anatase TiO2 with 1 In for Ti and 1 interstitial Li in 16 formula units, lowest arrangement found, stress-free, space group Pm, the ideal anatase cell's axes a ≤ b by PBEsol on r2SCAN+rVV10 geometries (remark: this method missed its lab check; functionals give different space groups) → optical permittivity along a 6.60, optical permittivity along b 6.55, optical permittivity along c 6.03
B/F co-substituted anatase TiO₂ with 1 B on the Ti sublattice and 1 F on the O sublattice per 16 f.u., most stable arrangement identified, P1 cell fully relaxed at 0 GPa, ideal anatase axis convention with a ≤ b by LDA (remark: the same calculation in PBEsol on the r2SCAN+rVV10 structure missed its lab check) → optical permittivity along a 6.46, optical permittivity along b 6.26, optical permittivity along c 6.01
Ti-site co-doped Ruddlesden-Popper Sr₅Ti₄O₁₃ (1 Al + 1 Nb per 2-formula-unit cell), lowest-energy arrangement found, stress-free, in C2, axes from the undistorted RP structure with a ≤ b by PBEsol (remark: the same calculation in PBEsol on the r2SCAN+rVV10 structure missed its lab check) → optical permittivity along a 5.50, optical permittivity along b 5.50, optical permittivity along c 5.27
KNbO₃ with the perovskite structure, (110) thin film at a biaxial misfit strain of +2%, Cm symmetry, a ≤ b in pseudocubic notation by LDA (remark: the same calculation in PBEsol on the r2SCAN+rVV10 structure missed its lab check; functionals give different space groups; one mode may be slightly unstable) → optical permittivity along a 5.80, optical permittivity along b 5.80, optical permittivity along c 5.24
rocksalt CaO with 8 Ca replaced by Be in a supercell of 16 formula units, one quasirandom arrangement, vanishing stress tensor, sp. gr. P1, pseudocubic directions labeled so that a ≤ b ≤ c by PBEsol (remark: the same calculation in PBEsol on the r2SCAN+rVV10 structure missed its lab check; the rock-salt cell is probably only metastable; the rock-salt cell is partly reconstructed) → optical permittivity along a 3.27, optical permittivity along b 3.30, optical permittivity along c 3.31
rutile TiO₂ supercell of 16 formula units with 3 Ti replaced by B and another 1 B added interstitially, stress-free P1 cell, most stable atomic arrangement found, axes from the ideal rutile unit cell (a ≤ b) by PBEsol (remark: the same calculation in PBEsol on the r2SCAN+rVV10 structure missed its lab check; the rutile cell can't hold a distortion that may lower it) → optical permittivity along a 6.10, optical permittivity along b 6.20, optical permittivity along c 6.77